{"compound": "amorphous InGaZnO4", "system": "O atom (bonded to 2 In and 1 Ga; 2.79 Å from the defect) at an O vacancy (charge +2; the missing O was bonded to 1 In, 1 Ga and 1 Zn; nearest metals Zn at 2.3 Å, In at 2.6 Å, Ga at 2.7 Å, Zn at 3.2 Å and In at 3.4 Å)", "method": "r2SCAN meta-GGA", "remark": "such values missed their lab check; a learned potential made the glass", "¹⁷O quadrupole coupling constant (C_Q) [MHz]": 5.14, "EFG tensor asymmetry": 0.79}